Calculated properties

Q: What does r²SCAN + spin-orbit coupling give for CoGaIrTi (space group F-43m, cubic)?
A: The orbital moments (spins along c, Co) is 0.030 μB, the orbital moments (spins along c, Ir) is 0.021 μB, the orbital moments (spins along a, Co) is 0.031 μB and the orbital moments (spins along a, Ir) is 0.009 μB.

Q: What does r²SCAN give for Sr2Ni3AuSb4 (space group P-4m2)?
A: The quadrupole coupling size (Au) is 50.4 MHz and the highest NQR line (Au) is 25.2 MHz.